Hf2N (space group P-3m1) by DFT (r2SCAN) → partial DOS of Hf 5d states at E$_F$ per eV and Hf atom 0.89, partial DOS of N 2p states at E$_F$ per eV and N atom 0.13
CGaMo$_2$ MAX phase (space group P6$_3$/mmc) by DFT (r2SCAN) → bare conduction-electron plasma energy E$_p$ 5.22 eV, lowest of the three principal unscreened plasma energies 3.69 eV, lowest plasmon excitation energy 22.98 eV, localised surface plasmon Q factor (−ε$_1$/ε$_2$) for 633 nm light 0.16, solar absorptance at zero transmittance 42 %, daylight transmission at 10 nm thickness 35 %
B$_2$BaLi$_4$N$_4$ (space group P$\bar{1}$) by hybrid DFT (HSE06) → computed band gap 4.3 eV
C$_7$Mo$_2$Sc$_5$ (space group Cmmm) by DFT (r2SCAN) → elastic modulus c$_{11}$ 405 GPa, elastic modulus c$_{12}$ 102 GPa, elastic modulus c$_{13}$ 62.4 GPa, elastic modulus c$_{22}$ 331 GPa, elastic modulus c$_{23}$ 89.0 GPa, elastic modulus c$_{33}$ 334 GPa